Calculated properties

We ran LAK on r2SCAN geometries on a Zn atom (bonded to 4 O at 1.99 to 2.02 Å) in amorphous InGaZnO4 (quenched sample no. 7, free of defects) (remark: such values missed their lab check; a learned potential made the glass) and found that its electric quadrupole interaction constant C_Q(⁶⁷Zn) is 15.3 MHz.